{"formula": "orthorhombic Nb6HfC2N5", "sg": "Imm2", "case": "at a pressure of 12 GPa", "xc": "PET-MAD-S 1.6 (machine-learned potential)", "average volume per atom [Å³/atom]": 10.7}
{"formula": "monoclinic Pd2Ba2SeS3", "sg": "C2", "xc": "DFT-r2SCAN", "remark": "doubtful", "hole conductivity effective mass (directional harmonic mean) [m_e]": 1.221}
{"formula": "cubic AlRuCrHf", "sg": "F-43m", "case": "ε_biax = +1.6% in the (111) plane", "xc": "r2SCAN+SOC", "maximum local spin moment [Bohr magnetons]": 3.276, "largest orbital moment magnitude on any atom [Bohr magnetons]": 0.032}
{"formula": "monoclinic Mo4MgCa3O16", "sg": "C2", "case": "[001]–[010] shear strain: +1.5%", "xc": "rSCAN", "calculated smallest valence-to-conduction band gap at the same k-point [eV]": 3.172}
{"formula": "ZrTaSnS6", "sg": "Cm", "xc": "rev-vdW-DF2", "density of states within about 0.2 eV of the Fermi energy [states/eV per atom]": 0.255}
{"formula": "monoclinic Al2SeSCl2", "sg": "Pm", "xc": "G0W0+BSE", "median energy of optical transitions [eV]": 8.706}
{"formula": "rhombohedral YCaSeS", "sg": "R3m", "xc": "SevenNet-0 (machine-learned potential)", "Voigt–Reuss–Hill shear modulus [GPa]": 32.68, "VRH Young's modulus [GPa]": 84.29, "elastic stiffness constant C11 [GPa]": 110.1, "elastic stiffness constant C12 [GPa]": 42.53, "elastic stiffness constant C13 [GPa]": 51.24, "elastic stiffness constant C33 [GPa]": 92.02}
{"formula": "tetragonal Ru2NbTi3", "sg": "P4/mmm", "case": "lattice fixed to that of Ti3NbCo2", "xc": "DFT-PBEsol", "calculated energy band gap [eV]": 0.00}